{"formula": "SnGeSe₂", "sg": "Pmn2₁", "xc": "rev-vdW-DF2", "a-axis length [Å]": 4.037, "b lattice parameter [Å]": 11.33, "lattice parameter c [Å]": 4.447, "theoretical density [g/cm^3]": 5.703, "mean nearest-neighbor separation [Å]": 2.684, "shortest Se–neighbor distance in the first coordination shell [Å]": 2.580}
{"formula": "orthorhombic tridymite (SiO₂)", "sg": "C222₁", "xc": "PBE+D3(BJ)", "ΔHf [eV atom⁻¹]": -2.74, "observed": "SiO2 (phase not stated): formation enthalpy = -910.9 kJ/mol (298 K)"}
{"formula": "Na2TaOsO6", "sg": "R-3", "xc": "PBEsol", "volume per atom [Å3/atom]": 11.6}
{"formula": "BaSrHf₂O₆", "sg": "P4/mmm", "case": "-1% uniaxial strain along [110]", "xc": "rev-vdW-DF2", "remark": "doubtful: the cells may differ in a second way, such as a distortion that only some of them made, so their differences needn't come from the stated change", "theoretical direct band gap [eV]": 3.840}
{"formula": "Rb₄WS₄", "sg": "P-43m", "xc": "PBEsol", "volume per atom [Å3/atom]": 31.9}
{"formula": "HgMnSSe", "sg": "R3m", "xc": "LDA", "electronic density of states near the Fermi level (within about 0.2 eV) [states/eV per atom]": 0.543, "mean Fermi velocity ⟨vF⟩ [10⁵ m/s]": 2.745, "spin polarization P close to the Fermi level [%]": -21.07, "maximum spin magnetic moment on a single atom [μ_B]": 2.407}
{"formula": "Sn4SSe7", "sg": "C2", "case": "on the lattice of Ge4SSe7", "xc": "LDA", "theoretical band gap [eV]": 0.68}
{"formula": "BaAu₂PbO₄", "sg": "C2/m", "case": "-0.75% biaxial strain in the (001) plane", "xc": "PBE", "maximum first-shell bond length around barium [Å]": 2.776, "εzz (z normal to the (001) plane) [%]": 0.777}
{"formula": "3R-MoS₂", "xc": "LDA (VWN)", "theoretical band gap [eV]": 0.68}
{"formula": "BaPtIn", "sg": "P-6m2", "xc": "PBEsol", "ΔHf [eV atom⁻¹]": -0.58}
{"formula": "Y6ScInN8", "sg": "C2/m", "xc": "LDA", "theoretical direct band gap [eV]": 0.635}
{"formula": "In₂GaAlN₄", "sg": "P3m1", "xc": "PBE0@PBE", "theoretical direct band gap [eV]": 2.100}
{"formula": "FeGaSn", "sg": "Cmce", "xc": "PBE", "magnetic moment [μB/atom]": 0.70}
{"formula": "Co₃NiSi₄", "sg": "R3", "case": "+3% uniaxial strain along [1-100], other dimensions held", "xc": "PBE", "electronic density of states near the Fermi level (within about 0.2 eV) [states/eV per atom]": 0.411, "tension-positive uniaxial stress [GPa]": 9.486}
{"formula": "Be₄MnZn", "sg": "F-43m", "xc": "PET-OMat-S (machine-learned potential)", "frequency of the lowest Γ-point optical mode (negative values denote imaginary frequencies) [cm^-1]": 200.1}
{"formula": "CaF2-type CoSi₂", "case": "-4.5% biaxial strain in the (001) plane, other dimensions held", "xc": "GFN1-xTB (tight binding)", "remark": "without LO-TO splitting", "highest optical phonon frequency at Γ [cm^-1]": 437}
{"formula": "TaAs", "sg": "I4₁md", "case": "-0.8% biaxial strain in the (001) plane", "xc": "PET-OMat-S (machine-learned potential)", "frequency of the lowest Γ-point optical mode (negative values denote imaginary frequencies) [cm^-1]": 122.3}
{"formula": "NaMgAs", "sg": "P4/nmm", "case": "+2.4% biaxial strain in the (001) plane", "xc": "SevenNet-0+D3(BJ) (machine-learned potential)", "frequency of the lowest Γ-point optical mode (negative values denote imaginary frequencies) [cm^-1]": 86.89}
{"formula": "PbZrO2Se", "sg": "P4/mmm", "xc": "PBEsol", "me* [mₑ]": 0.13}
{"formula": "SnPt₂S₆", "sg": "P-31m", "xc": "rev-vdW-DF2", "remark": "doubtful", "me* [mₑ]": 0.84}
{"formula": "Hf₂NbVO₈", "sg": "Cmm2", "xc": "MACE-MPA-0 (machine-learned potential)", "volume per atom [Å3/atom]": 12.3}
{"formula": "NbO2", "sg": "I41/amd", "case": "+3% uniaxial strain along [001]", "xc": "PBEsol", "electronic density of states near the Fermi level (within about 0.2 eV) [states/eV per atom]": 0.257, "total energy per atom referenced to zero strain [meV per atom]": 8.046, "tension-positive uniaxial stress [GPa]": 7.585}
{"formula": "HfMoS₄", "sg": "P-6m2", "xc": "PBE+D3(BJ)", "volume per atom [Å3/atom]": 19.2}
{"formula": "zuktamrurite (FeP₂)", "xc": "PBE", "remark": "doubtful", "me* [mₑ]": 1.26}